Simulation summary

FeB-type HfSi (Pnma), (100) surface, 17.2 Å film by r2SCAN+rVV10 -> work function φ 2.81 eV
LaRh2B2C (I4/mmm), (100) surface, 7.7 Å film by DFT (PBEsol) -> work function φ 4.02 eV
GaInP2 (11-20) (No. 166), 7.5-Å-thick slab by DFT (PBEsol) -> work function φ 4.86 eV
BiSb (010) (No. 11), 9.0-Å-thick slab by rVV10 -> work function φ 4.28 eV
HfSSe, neutral hafnium vacancy (next to 4 S and 2 Se) in a sheet, cell size N_atoms = 36 by AM05 -> work function φ 6.23 eV
CdSnSb2 (R3m), (11-20) surface, 7.1 Å film by DFT (PBEsol) -> work function φ 4.66 eV
NbSiAs (P4/nmm), (100) surface, 8.7 Å film by DFT-LDA -> work function φ 4.79 eV
GeSi2C2Sn (Cm), (010) surface, 5.2 Å film by DFT (PBEsol) -> work function φ 4.89 eV